DFT results

| Formula | System | Method | Remark | Isotropic part of the ²⁹Si hyperfine tensor [MHz] | Anisotropic ²⁹Si hyperfine constant b (A∥ = a + 2b) [MHz] |
|---|---|---|---|---|---|
| diamond cubic Si | Ti at an interstitial site (Ti_i), charge 0, spin 1, about C3v symmetry, nucleus: Si with 4 Si at 2.33 to 2.41 Å and 1 Ti at 2.47 Å, 2.47 Å from the atom with the most spin, mean of 3 alike | HSE | the ground state is unsure; rough, as it's sensitive to the k-mesh; the isotropic part lacks core polarization | 13.4 | -1.31 |
| 4H-SiC | O-S pair (O_i–S_C), 4H polytype, charge +1, spin 1/2, on the quasi-cubic site of C, about C1 symmetry, nucleus: Si with 4 C at 1.80 to 1.89 Å, 1.8 Å from the atom with the most spin | DD-PBE0 on HSE06 geometries | this charge is never the stable one; the isotropic part lacks core polarization | 26.7 | -1.83 |